DFT results

Compound, Space group, System, Method, Computed band gap E_g [eV]
BiOI (bismuthyl iodide), -, two-dimensional structure, r²SCAN, 1.89
Sn3S, "Pmm2, orthorhombic", "+3% equibiaxial strain in (001), other strain components zero", SCAN, 0.00
CdRb2CsF5, "Immm, orthorhombic", (100) in-plane biaxial strain of -2.25%, r²SCAN, 5.19
Sb3Se2S2, "C2/m, monoclinic", -, GGA-PBEsol, 0.00
Ba4PbSeI2, P2/m, -, PBEsol+D3, 0.00
ZnPb2Ge2O7, "P-421m, tetragonal", -, optB88-vdW, 2.37
InGa2Sc3N6, Amm2, -, GGA-PBEsol, 0.37
Ni9FeNb2, "P4/mmm, tetragonal", in the Zr2FeNi9 lattice, HISS, 0.00
C12H12N2Te2, "P-1, triclinic", at 3 GPa, LDA, 1.04
AlScLi2O4, "R-3m, rhombohedral", -, HSE, 4.90
C6H12AgN2O8, P-1, at 8 GPa, LDA, 0.00
alpha-CF4, C2/c, at 1.5 GPa, MS2, 10.31